Formula; Case; Method; Remark; ΔrH(298 K) [eV]
deposition of solid Mo from gaseous MoBr4 and CH3OH by MoBr4 + 2 CH3OH → Mo + 2 HCHO + 4 HBr, with all other species gaseous; -; ωB97M-V with measured sublimation enthalpies; this method missed its lab check; 1.69
the reaction Ir(CH2CHCH2)3(g) + 21 O3(g) → Ir(s) + 9 CO2(g) + 9/2 H2(g) + 21 O2(g) + 3 H2O(g); -; ωB97M(2) with measured sublimation enthalpies; the same calculation in ωB97M-V missed its lab check; -84.13
the reaction NiCp(NO)(g) + Si2H6(g) → NiSi2(s) + CpH(g) + 5/2 H2(g) + NO(g); -; ωB97M(2) with measured sublimation enthalpies and rev-vdW-DF2's formation energy of the solid; the same calculation in ωB97M-V missed its lab check; -0.35
reaction Rh(acac)3(g) + 6 chd(g) → Rh(s) + 11/2 C6H6(g) + 6 CH3C(CH2)OH(g); acac: acetylacetonate, chd: 1,3-cyclohexadiene; ωB97M-V with measured sublimation enthalpies; this method missed its lab check; -1.76